Computed values

crystal; symmetry; case; theory; result
tantalum tungsten carbide Ta3WC4; R-3m; +2% uniaxial strain along [0001]; PBEsol; "density of states within about 0.2 eV of the Fermi level 0.345 states/eV per atom; energy relative to the unstrained cell 5.968 meV/atom; uniaxial stress, positive in tension 8.774 GPa"
zinc mercury telluride Zn3HgTe4; R3m; -; PBEsol; volume 29.6 Å³ per atom
Na-Bi compound NaBi; P4/mmm; at 0.5 GPa; r2SCAN; "density of states within about 0.2 eV of the Fermi level 0.333 states/eV per atom; mean Fermi velocity 11.54 10⁵ m/s"
lanthanum titanium bismuth oxide LaTi2BiO6; R32; -; PBEsol; formation energy -2.70 eV per atom
GeSiO4; Cmmm; on the lattice of SnSiO4; PBEsol; hole mass (harmonic mean over directions) 1.397 m_e
AuNiCd2Pb2; F222; -; PBE+rVV10L; calculated band gap 0.00 eV
InBNSb; P3m1; -0.75% biaxial strain in the (11-20) plane; PBEsol; strain normal to the (11-20) plane 0.425 %
As8B5Sc3; Pm; on the lattice of Al3B5As8; PBEsol; calculated band gap 0.00 eV